DFT results

Calculations on a Zn atom (bonded to 5 O at 1.94 to 2.39 Å) in amorphous InGaZnO<sub>4</sub> cooled from the melt at 3 K/ps (no defects, quench #1) with r²SCAN (remark: such values missed their lab check; a learned potential made the glass) yield a QCC C_Q for Zn-67 of -19.1 MHz and an EFG asymmetry parameter η of 0.60.